Crystal; Space group; System; Method; Remark; Result
gas-phase reaction MoO2Br2 → MoOBr2 + O; -; -; ωB97M(2)//PBE0-D3(BJ); not checked against measurements; reaction enthalpy Δ_rH at T = 298 K 607.1 kJ/mol
gaseous bis(cyclopentadienyl)dihydridotungsten (WCp2H2); -; W atom (bonded to 2 H and 10 C), isolated molecule; RPBE ΔSCF on r²SCAN+rVV10 geometries; "its lab check passed, but lacked some of these elements; less sure for a transition metal in a compound"; tungsten 4f7/2 core-electron binding energy shift (ΔCEBE) from W bonded to 6 F in gaseous WF6 -8.17 eV
ordered Hf0.5Zr0.5O2; P-1; As interstitial, an ordered alloy; DD-RSH-CAM; "a lower state may be missing; this method missed its lab check"; "maximum stable charge state 5 e; minimum stable charge q_min -3 e"
w-aluminum nitride; -; Mn hopping between interstitial positions, path: the lowest for long-range travel within one plane, charge +2; PBEsol; "the supercell may bias an open shell's anisotropy; not checked against measurements"; "lowest eigenvalue of the saddle-point elastic dipole tensor relative to the orientation-averaged ground state (positive for lattice expansion) -1.6 eV; second-largest eigenvalue of the migration dipole tensor P_sad − ⟨P_gs⟩, ground state averaged over its orientations, positive sign for dilation -0.9 eV; maximum eigenvalue of the elastic dipole difference P_saddle − ⟨P_gs⟩, with ⟨ ⟩ the average over orientations (positive = expansive) 10.3 eV"
zircon-type ZrSiO4; -; substitutional Zn on the Zr site, in the growth that favours it most, with chemical potentials relative to the elements of -2.3 eV for Zn and -9.29 eV for Zr; r²SCAN with HSE06 band edges + a polaron self-interaction correction; not checked against measurements; ΔE_f(q = -1) with the Fermi energy at the VBM 6.11 eV
H2 adsorbate on the Al/Co-terminated CoAl(110) facet; -; -; rev-vdW-DF2; some starts fell apart, so it may be short-lived; "change in zero-point energy upon adsorption 0.03 eV; net charge of the adsorbed species by Bader analysis -0.02 e; work function change upon adsorption at one adsorbate per 0.91 nm² -0.01 eV; largest harmonic frequency of the adsorbed species 4266 cm^-1"
Al(CH3)2* + TaBr5* -> Al(CH3)2Br* + TaBr4* on Al-terminated Al3Ta (110); -; -; harmonic transition-state theory on optB88-vdW//rev-vdW-DF2; "the same calculation in rev-vdW-DF2 missed its lab check on barriers; a lower minimum lies just before the saddle"; "log10 of the forward rate constant in site⁻¹ s⁻¹ at 200 °C and unit coverages 13.0; log10 of the forward rate constant in site⁻¹ s⁻¹ at 300 °C and unit coverages 13.1; log10 of the forward rate constant in site⁻¹ s⁻¹ at 400 °C and unit coverages 13.1"
wurtzite AlN alloyed with B and Y at 4.17% and 4.17% of the cation sites, respectively; -; stress-free, one quasi-random Al44B2Y2N48 cell, single domain; HSE06; not checked against measurements; "elastic stiffness C11 382 GPa; elastic stiffness C12 142 GPa; elastic stiffness C13 117 GPa; elastic stiffness C33 363 GPa; elastic stiffness C44 115 GPa"
amorphous SiO2 with 4.1 OH per nm²; -; "reaction Mo(cht)(CO)3 → Mo(cht)(CO)2* + CO (Mo(cht)(CO)3 = tricarbonyl(cycloheptatriene)molybdenum) at a full inhibitor layer of (dimethylamino)trimethylsilane (bound by SiMe3(NMe2) + H* → SiC3H9* + C2H7N; 2.8 per nm²), 1.45 nm² cell, gas at 10 Pa"; transition-state theory on r²SCAN+rVV10; "not checked against measurements; a spectator ligand has slipped on or left its metal; from a constrained structure, not a true saddle; one patch of a glass that a learned potential made; the slab has a lower form; with estimated vibrations"; "log10 of the net turnover frequency in s⁻¹ at 150 °C, neglecting competing reactions -31.0; log10 of the net turnover frequency in s⁻¹ at 250 °C, neglecting competing reactions -25.4; log10 of the net turnover frequency in s⁻¹ at 350 °C, neglecting competing reactions -21.5"
Si dangling bond with two N and one O back bonds near the Si(001)/Si4O5N2 interface; -; 1.9 Å into the amorphous Si4O5N2 from interface 1, total charge 0, reaction: Si-H + NH3 → Si-NH2 + H2; RPBE; "one path at one site in one model; a route with other bond changes is lower; an end point may not be fully relaxed; more than one step, with one saddle converged; not checked against measurements"; E(TS) w.r.t. isolated passivated site (q = 0) + gas-phase NH3 2.79 eV
Co_6 cluster adsorbed on Rh(111); -; unreacted with the surface; r²SCAN+rVV10; "this method missed its lab check; the slab's magnetism may be an artefact"; energy of the heaped or upright form less the flat-lying form 0.84 eV
one H atom captured in an O vacancy in a-InGaZnO_x (In:Ga:Zn = 3:1:1); -; mean over sites; HISS + transition-state theory with r²SCAN prefactors; "a learned potential made the glass; not checked against measurements; in r2SCAN it would probably ionise first at some sites"; "base-10 logarithm of the transition-state-theory rate (per second) for metal-bound H to hydroxyl conversion over the lowest barrier, q = +1, 100 °C -4.1; base-10 logarithm of the transition-state-theory rate (per second) for metal-bound H to hydroxyl conversion over the lowest barrier, q = +1, 250 °C 0.8; base-10 logarithm of the transition-state-theory rate (per second) for metal-bound H to hydroxyl conversion over the lowest barrier, q = +1, 400 °C 3.6"
interstitial C at the (131) twin boundary in C54 TiSi2; -; one solute atom per 0.73 nm², with a the shortest axis and c the longest; RPBE; not checked against measurements; E_seg at the most stable site, relative to a bulk TiSi2 interstitial site (negative = bound) -1.25 eV
amorphous In-Ga oxide (In:Ga = 3:1); -; "O atom (bonded to 2 In and 1 Ga; 2.83 Å from the defect) at an O vacancy holding two H (charge +2; as one H on metal and a hydroxyl; the missing O was bonded to 2 In and 2 Ga; nearest metals Ga at 2.0 Å, In at 2.2 Å, Ga at 2.2 Å, In at 2.7 Å and Ga at 3.4 Å)"; r²SCAN; "not checked against measurements; a learned potential made the glass; without the cell's charged background, about 0.2 eV higher per unit of positive charge; with the core hole its sign may differ"; "initial-state O 1s core-level shift (CLS) from the mean O binding energy in the defect-free film 0.10 eV; O 1s binding energy shift in the initial-state approximation, relative to the same atom without the defect 0.26 eV"
amorphous HfO2 with 6.7 OH/nm²; -; inhibitor layer of pinacolborane (bound by HBpin + H* → BC6H12O2* + H2), 1.19 nm² cell; optB88-vdW//r²SCAN+rVV10; "r2SCAN+rVV10 missed its lab check on layers' densities and losses; one patch of a glass that a learned potential made; sensitive to the site; the full layer is bonded otherwise than a lone molecule"; full-layer coverage, until sites run out or further molecules gain over 1.1 eV less than the first 3.3 molecules per nm²
isolated neutral Zn–Sb atom pair; -; lowest electronic state found, relative to the separate atoms; scalar-relativistic ωB97M-V; not checked against measurements; "pair potential V(r) at r = 1.3 Å 43.30 eV; pair potential V(r) at r = 1.4 Å 28.24 eV; pair potential V(r) at r = 1.5 Å 18.50 eV; pair potential V(r) at r = 1.6 Å 12.10 eV; pair potential V(r) at r = 1.8 Å 4.989 eV; pair potential V(r) at r = 2 Å 1.874 eV"
interstitial H near the interface of pseudomorphic Al0.25Ga0.75As on GaAs(001); -; 5.6 Å into the Al0.25Ga0.75As from interface 1, bonded to 1 As + 1 Ga at charge +1, bonded to 1 Al at charge -1; HISS; "one site in one model; shallow levels aren't counted"; "thermodynamically stable charge state for E_F at the GaAs valence band maximum 1 e; thermodynamically stable charge state at E_F = E_CBM in GaAs -1 e"
hydroxyl-covered (0001) face of alpha-Al2O3 bearing 15.3 bridged OH groups per square nanometre; -; "F atom (bonded to C; one of 3 alike) of intact adsorbed CF3COOH, coverage 0.73 per nm²"; r²SCAN ΔSCF on r²SCAN+rVV10 geometries; "its lab check passed, but had no case like this; partly dissociated, with a bond stretched by over 18%"; fluorine 1s ionisation energy referred to the adsorbate-free surface's vacuum level after calibration against a single measured line 692.64 eV
PdTlY; P-62m; r2SCAN structure; HSE06 + Boltzmann transport with a constant mean free path; "the same calculation in r2SCAN missed its lab check; a component's sign depends on the scattering that is assumed; so anisotropic that a polycrystal's value can lie far from the mean"; "normal Hall coefficient at 295 K (low field along a, negative for n-type conduction) -0.884 ×10⁻¹⁰ m³/C; initial slope dρ_H/dB of the ordinary Hall resistivity at 295 K for B ∥ c (negative if electron-like) 10.6 ×10⁻¹⁰ m³/C; directional mean of the ordinary Hall coefficient for ω_cτ ≪ 1 at 295 K (R_H < 0 for electrons) 2.95 ×10⁻¹⁰ m³/C"
amorphous 1:3:2 indium-gallium-zinc oxide; -; hydroxyl's H at an O vacancy holding two H (charge +2); LAK on r²SCAN geometries; "such values missed their lab check, which had only other elements; a learned potential made the glass; some sites include a lasting rearrangement of the glass"; "mean abs(C_Q) for ²H over 6 sites 0.249 MHz; smallest absolute ²H quadrupole coupling constant C_Q among 6 sites 0.200 MHz; ²H C_Q magnitude (max. of 6 sites) 0.285 MHz; standard deviation (1σ) of the magnitude of the ²H quadrupolar coupling constant C_Q over 6 sites 0.036 MHz"
Cu; Fm-3m; solute Si on the (111) surface, unreconstructed, with the B step (close-packed, with a triangular microfacet), on the vicinal (332) surface with terraces 11.7 Å wide, one Si per 7.6 Å of step, with Si attached to the step as an adatom; PBEsol; -; "vertical position with respect to the bulk-terminated step edge (positive upward) -0.25 Å; in-plane offset Δx from the unrelaxed step edge in the step-down direction 1.97 Å; d_min(Si-Cu) 2.33 Å"
amorphous 3:1:2 indium-gallium-zinc oxide; -; "Zn atom (bonded to 4 O; 2.43 Å from the defect) at interstitial H (charge +1; as a hydroxyl; nearest metals Zn at 2.4 Å, In at 2.7 Å, In at 2.7 Å, In at 2.7 Å and Ga at 3.4 Å)"; r²SCAN; "not checked against measurements; a learned potential made the glass; without the cell's charged background, about 0.2 eV higher per unit of positive charge; with the core hole its sign may differ"; "initial-state Zn 1s core-level shift (CLS) from the mean Zn binding energy in the defect-free film -0.06 eV; Zn 1s binding energy shift in the initial-state approximation, relative to the same atom without the defect 0.27 eV"
polar orthorhombic (Pca21) ZrO2 with Yb on 6.25% of the cation sites and compensating vacancies on 1.56% of the O sites; -; stress-free, one quasi-random Zr30Yb2O63 cell, single domain, axis 1 the long one and 3 along the polarization as counted from fluorite; HSE06; not checked against measurements; "33 component of the piezoelectric strain tensor d -1.3 pm/V; 31 component of the piezoelectric strain tensor d -3.2 pm/V; 32 component of the piezoelectric strain tensor d -2.6 pm/V; 15 component of the piezoelectric strain tensor d -3.4 pm/V; 24 component of the piezoelectric strain tensor d 7.6 pm/V; effective piezoelectric coefficient d33,f of a clamped film along c -2.97 pm/V"
fluorinated β-Ga2O3(010), θ(F) = 11.6 nm⁻²; -; reaction Ga(PMe3)* + 3 F* → Ga vacancy + GaF3(PMe3)(g) at a top Ga atom (originally bonded to 3 F and 2 O), 1.37 nm² cell; rev-vdW-DF2//r²SCAN+rVV10; "not checked against measurements; the surface is metastable, as it has a lower form"; E_des(etch product) 4.60 eV
the aqueous half-reaction [SnCl(OH)3(H2O)2] + 2 H⁺ + 2 e⁻ ⇌ [SnCl(OH)(H2O)2] + 2 H2O; -; -; ωB97M-V/SMD//B3LYP-D4 with 12 explicit outer waters plus a DLPNO-CCSD(T) correction found without them; the method's mean absolute error on like measurements is 0.09 V; standard reduction potential E° versus the standard hydrogen electrode 0.07 V
clean (100) surface of TiN; -; "reaction MoO2Cl2 → MoO2Cl* + Cl* at a full inhibitor layer of CF3COOH (bound by CF3COOH → C2O2F3* + ½ H2; 5.6 per nm²), 1.78 nm² cell, gas at 10 Pa"; transition-state theory on rev-vdW-DF2//r²SCAN+rVV10; "not checked against measurements; a higher saddle may lie on the way; its electronic state is in doubt; the product can fall back, so it assumes a further step that takes 1 s; with estimated vibrations"; "log10 of the net turnover frequency in s⁻¹ at 250 °C, neglecting competing reactions -42.6; log10 of the net turnover frequency in s⁻¹ at 400 °C, neglecting competing reactions -36.3; log10 of the net turnover frequency in s⁻¹ at 550 °C, neglecting competing reactions -32.2"
CO2 adsorbed on Si(110)-(1×1)-H with monolayer H termination of the top Si atoms; -; coverage 0.80 per nm², intact; HSE06-D3//r²SCAN+rVV10; not checked against measurements; E_ads (negative for stable adsorption) -0.15 eV
the reaction CHC(O)O* + O* → CC(O)O* + OH* on Mo(321); -; -; optB88-vdW//rev-vdW-DF2; the same calculation in rev-vdW-DF2 missed its lab check; reaction barrier referenced to the separately adsorbed reactants 1.18 eV
AlCTi2; P6_3/mmc; H at a vacancy trap on the C sublattice; r²SCAN; not checked against measurements; "log₁₀ c_v for 50% H trapping at 100 °C (c_v in vacancies per host atom) -7.2; log₁₀ c_v for 50% H trapping at 400 °C (c_v in vacancies per host atom) -4.2; log₁₀ c_v for 50% H trapping at 800 °C (c_v in vacancies per host atom) -2.7"
Ta on the Ga site at the 180° domain boundary on the (10-10) plane in wurtzite GaN; -; the zigzag inversion boundary IDB*, charge +2, one defect per 99 Å² of wall, wall moving held flat; r²SCAN on r²SCAN+rVV10 geometries; "not checked against measurements; uncorrected for its images' field, which can attract the wall"; "energy barrier for the DW to step through the point defect, easy direction of motion 2.700 eV; domain-wall step barrier through the defect, harder direction 2.918 eV; overall migration barrier of the domain wall past the defect in the easier direction 3.620 eV; overall barrier to wall passage through the defect, higher-barrier direction 3.685 eV"
amorphous In-Zn-O with In:Zn = 1:1; -; "In atom (bonded to 6 O; 3.93 Å from the defect) at interstitial H (charge -1; as H on metal; nearest metals Zn at 1.7 Å, In at 1.8 Å, Zn at 2.5 Å, In at 2.8 Å and Zn at 3.3 Å)"; r²SCAN; "such values missed their lab check, which had only other elements; a learned potential made the glass; usually not the lowest form at this charge"; "quadrupole coupling constant C_Q of ¹¹⁵In 174 MHz; quadrupolar asymmetry 0.54"
gaseous MoHF5; -; name: pentafluorohydridomolybdenum; CCSD(T)//ωB97X-D3(BJ); "not checked against measurements; a large triples correction"; anion vertical electron detachment energy (VEDE) 4.35 eV